DFT results

Sc4AuZn3 (P4/mmm) by r²SCAN → volume per atom 18.6 Å³ per atom
trigonal Ti2C (R-3m) by PET-OMAD-S (machine-learned potential) → volume per atom 12.9 Å³ per atom
In2NP (P3m1), at 1 GPa by PET-OMAD-S (machine-learned potential) (remark: without LO-TO splitting) → maximum zone-center phonon frequency (no LO-TO splitting) 530 cm-1
BaSnF6 (Cmme) by PBEsol → volume per atom 14.7 Å³ per atom
Ca2SiGeO6 (Pmc21) by PBEsol → lowest ω_opt(Γ) (< 0 if imaginary) 52.51 cm-1, one-third of the trace of the high-frequency dielectric tensor 3.249, zero-frequency electronic refractive index (directional average) 1.802
CrB-type ScSi (Cmcm) by LDA → near-Fermi-level density of states (DOS, window half-width ≈ 0.2 eV) 0.545 states/eV per atom, ⟨v_F⟩ 4.038 10⁵ m/s
CaPdRhGe2 (I-4m2) by PBEsol → lowest ω_opt(Γ) (< 0 if imaginary) 124.3 cm-1, phonon-limited basal-plane resistivity at 300 K 27.25 μΩ-cm, c-axis ρ_e-ph at 300 K 20.71 μΩ-cm, electron-phonon coupling strength λ 0.355, electron MFP at 300 K 6.429 nm
LiLu2NbO6 (R3) by SOGGA → calculated E_gap 3.77 eV
In6Sb2Se3S (Amm2) by PET-OMAD-S (machine-learned potential) (remark: doubtful: the cell and its end members may not have kept one structure) → alloy formation enthalpy from the I4/mmm parent compounds In3SbSe2 and In3SbS2 1.158 meV atom⁻¹
Ca2Al4SeS7 (Pm) by PET-OMAD-S (machine-learned potential) → volume per atom 21.7 Å³ per atom
AlNi2Cu3 (P6/mmm) by PET-OMat-S (machine-learned potential) → formation energy -0.01 eV per atom
HfPtGa (P-6m2) by HSE06 → near-Fermi-level density of states (DOS, window half-width ≈ 0.2 eV) 0.592 states/eV per atom, ⟨v_F⟩ 4.704 10⁵ m/s
Ga2AlB2P5 (R3m) by r²SCAN → average electron effective mass 0.39 m_0
CaAg2In (P4/mmm) by AM05 → near-Fermi-level density of states (DOS, window half-width ≈ 0.2 eV) 0.486 states/eV per atom
In6P5N (C222) by PET-MAD-S 1.6 (machine-learned potential) → volume per atom 23.7 Å³ per atom
Lu3Ni2Au (P4/mmm) by BEEF-vdW (remark: without LO-TO splitting) → maximum zone-center phonon frequency (no LO-TO splitting) 137 cm-1
SiO2 (C2221), +2.4% shear strain between [100] and [010] by r2SCAN+D3(BJ)-ATM → one-third of the trace of the high-frequency dielectric tensor 2.154, zero-frequency electronic refractive index (directional average) 1.468 [experiment: unstrained SiO2 (amorphous): electronic permittivity 2.25; unstrained SiO2 (amorphous, fused quartz): refractive index 1.47 (approximate)]
AgScSe2 (I-42d) by PBEsol → lowest ω_opt(Γ) (< 0 if imaginary) 14.68 cm-1, one-third of the trace of the high-frequency dielectric tensor 7.536, zero-frequency electronic refractive index (directional average) 2.745
Lu2B2O4SeS (Cm) by r²SCAN → volume per atom 17.9 Å³ per atom
Cu2InAlS4 (I-42m), on the lattice of Cu2GaAlS4 by HSE06 → calculated E_gap 2.07 eV
Cu5Si (Cmmm) by HSE06 → lowest ω_opt(Γ) (< 0 if imaginary) 125.0 cm-1
K3Sc3Se2STe3 (Cm), +1.6% uniaxial strain along [100] by PBEsol (remark: doubtful) → static relative permittivity 16.5
MgNi2Al (P4/mmm), +1.5% uniaxial strain along [110] by MACE-MPA-0 (machine-learned potential) → lowest ω_opt(Γ) (< 0 if imaginary) 139.8 cm-1
SnPbSi (P-3m1) by MACE-MPA-0 (machine-learned potential) → arithmetic mean of the Voigt and Reuss shear moduli 8.74 GPa, E_VRH 24.47 GPa, elastic stiffness c11 46.50 GPa, elastic stiffness c12 30.59 GPa, elastic stiffness c13 42.46 GPa, elastic stiffness c33 71.65 GPa